Computed values

cyclo[C(CCH)CHCH(O)CHCHCH]* + * → cyclo[C(CC)CHCH(O)CHCHCH]* + H* over Mo(111) by r²SCAN+rVV10//rev-vdW-DF2 (remark: not checked against measurements) => reaction energy (each species adsorbed separately) -0.64 eV
reaction HBr* → Br* + H* on Mo/N-terminated β-Mo2N(001) by optB88-vdW//rev-vdW-DF2 (remark: not checked against measurements) => reaction energy (each species adsorbed separately) -2.15 eV
HCN(a) → CN(a) + H(a) on the Si-terminated (10-12) face of TaSi2 by r²SCAN+rVV10//rev-vdW-DF2 (remark: not checked against measurements; the surface itself rearranges) => reaction energy (each species adsorbed separately) 0.35 eV
amorphous SiO2 with 4.1 OH/nm², reaction O-H* + WCl5 → O-WCl4* + HCl at a full inhibitor layer of (dimethylamino)trimethylsilane (bound by SiMe3(NMe2) + H* → SiC3H9* + C2H7N; 2.8 per nm²), less one molecule per cell,, 1.45 nm² cell by HSE06-D3(BJ)//r²SCAN+rVV10 (remark: not checked against measurements; one patch of a glass that a learned potential made; the slab has a lower form) => reaction energy (from the separated reactants to the adsorbed products) -0.56 eV, reaction energy (from the separated reactants to the separated products) -0.04 eV
RuH2(PF3)2(a) → RuH(PF3)2(a) + H(a) on the Al-terminated (100) face of RuAl by r²SCAN+rVV10//rev-vdW-DF2 (remark: this method puts whole depositions too far uphill) => reaction energy (each species adsorbed separately) 0.91 eV
reaction Ti(CH3CH(CH2)CH3)(CH3)Cl2* + H* → Ti(CH3)Cl2* + CH3CH(CH3)CH3* on Al-terminated γ-TiAl(110) by rev-vdW-DF2 (remark: this method puts whole depositions too far uphill) => reaction energy (each species adsorbed separately) 0.08 eV
the reaction C2H5* → CH3* + CH2* on Al/Co-terminated CoAl(110) by rev-vdW-DF2 (remark: not checked against measurements) => reaction energy (each species adsorbed separately) 0.01 eV
H2O* → OH* + H* on Ir(111) precovered with 13.6 F/nm², 1.03 nm² cell by optB88-vdW//rev-vdW-DF2 (remark: not checked against measurements) => reaction energy (each species adsorbed separately) 1.37 eV
β-ZrF4(100) surface, ligand transfer F* + BCl3 → Cl* + BFCl2, which hands Cl to a top Zr atom (originally bonded to 6 F; already with 2 Cl in place of as many F), 1.54 nm² cell by RPBE//r²SCAN+rVV10 (remark: not checked against measurements; other bonds change too) => reaction energy (from the separated reactants to the separated products) -0.27 eV
Si0.5Ge0.5(100)-(2×1) slab with every dimer atom bonded to a single Cl, etch step (*Ge)(*Si)SiCl2 → the surface without it + SiCl2(g) (SiCl2 leaving; once the site has reacted with 1 HCl), 1.22 nm² cell by r²SCAN+rVV10 (remark: this method missed its lab check on desorption; includes the strain of a crowded layer; one random arrangement of the alloy) => reaction energy (to the separated products) 2.89 eV
the reaction RhCl(PF3)2* + AlCl3* → Rh(PF3)2* + AlCl4* on Al/Rh-terminated RhAl(110) by optB88-vdW//rev-vdW-DF2 (remark: this method puts whole depositions too far uphill) => reaction energy (each species adsorbed separately) -0.52 eV
amorphous HfO2 with 6.7 OH/nm², reaction [C4H9S]* + HfCl4 → Cl* + [C4H9S]HfCl3 at a full inhibitor layer of butanethiol (bound by BuSH + OH* → C4H9S* + H2O; 3.3 per nm²), less one molecule per cell,, 1.19 nm² cell by rev-vdW-DF2//r²SCAN+rVV10 (remark: not checked against measurements; one patch of a glass that a learned potential made; the separated products may be too high) => reaction energy (from the separated reactants to the separated products) 0.52 eV
amorphous Si3N4, surface groups: 4.3 NH2/nm² + 4.3 NH/nm², reaction [C2H2N3]* + HfCp(NMe2)3 → NMe2* + [C2H2N3]Hf(C5H5)(NMe2)2 (HfCp(NMe2)3 = (cyclopentadienyl)tris(dimethylamido)hafnium) at a full inhibitor layer of 1,2,4-triazole (bound by triazole + NH2* → C2H2N3* + NH3; 3.4 per nm²), 1.16 nm² cell by r²SCAN+rVV10 (remark: not checked against measurements; its edge-sharing tetrahedra may be unusually reactive; one patch of a glass that a learned potential made; the slab has a lower form) => reaction energy (from the separated reactants to the adsorbed products) -1.85 eV
CHCO* fragmentation step giving CH* + CO* on an Ru(10-11) slab by optB88-vdW//rev-vdW-DF2 (remark: not checked against measurements) => reaction energy (each species adsorbed separately) -1.20 eV
the reaction SiF2I* → SiF2* + I* on Si-terminated C54-TiSi2(111) by r²SCAN+rVV10//rev-vdW-DF2 (remark: not checked against measurements) => reaction energy (each species adsorbed separately) -0.09 eV
scission of COOH* into CO2* and H* on the (100) face of the δ phase of Ni2Si terminated by Ni (axes b < a < c) by rev-vdW-DF2 (remark: not checked against measurements) => reaction energy (each species adsorbed separately) 0.06 eV
CH3C(C)CH* fragmentation step giving CH3CC* + CH* on an Ni(111) slab by r²SCAN+rVV10//rev-vdW-DF2 (remark: not checked against measurements) => reaction energy (each species adsorbed separately) 0.02 eV
conversion of cyclo[C(CH2CH3)(SiH2)CHCHCHCH]* to cyclo[C(CH2CH3)(SiH)CHCHCHCH]* + H* over IrSi(011) (Si-terminated, axes chosen so that b < a < c) by r²SCAN+rVV10//rev-vdW-DF2 (remark: not checked against measurements) => reaction energy (each species adsorbed separately) -0.13 eV
CH3CH2CH2CH3(a) → CH3CH2CH2CH2(a) + H(a) on the Rh(111) facet by RPBE//rev-vdW-DF2 (remark: not checked against measurements) => reaction energy (each species adsorbed separately) 0.37 eV
SiClCH3* → SiCH3* + Cl* on Co/Si-terminated CoSi(100) by rev-vdW-DF2 (remark: not checked against measurements) => reaction energy (each species adsorbed separately) 0.14 eV
C2H5(a) → CH3CH(a) + H(a) on the Si-terminated (110) face of Mo3Si by optB88-vdW//rev-vdW-DF2 (remark: not checked against measurements) => reaction energy (each species adsorbed separately) 0.71 eV
clean TiN(100), reaction Si2Cl6 → SiCl3* + SiCl3*, 1.16 nm² cell by rev-vdW-DF2//r²SCAN+rVV10 (remark: not checked against measurements) => reaction energy (from the separated reactants to the adsorbed products, with the surface annealed) -2.89 eV
reaction Pt(MeCp)(CH3)3* → Pt(MeCp)(CH2)(CH3)2* + H* on Si-terminated PtSi(011) (axes b < a < c) by optB88-vdW//rev-vdW-DF2 (remark: this method puts whole depositions too far uphill) => reaction energy (each species adsorbed separately) -1.80 eV
H/Ge(100)-(2×1) with H-Ge-Ge-H dimers, etch step (*Ge)2(*GeH)GeH + CF3(g) → (*Ge)2(*GeH)Ge• + CHF3(g) (CF3• taking H), 1.28 nm² cell by RPBE//r²SCAN+rVV10 (remark: not checked against measurements) => reaction energy (from the separated reactants to the separated products) -1.58 eV, reaction energy (from the separated reactants to the adsorbed products, before desorption) -1.46 eV, desorption energy of the gaseous product -0.12 eV